{"compound": "MAB phase AlB2Mn2", "system": "(101) facet", "method": "r2SCAN meta-GGA", "surface energy σ [J/m2]": 2.12}
{"compound": "ordered CuGa0.5Al0.5Te2", "space_group": "I-4", "system": "(110) facet", "method": "r2SCAN meta-GGA", "surface energy σ [J/m2]": 0.38}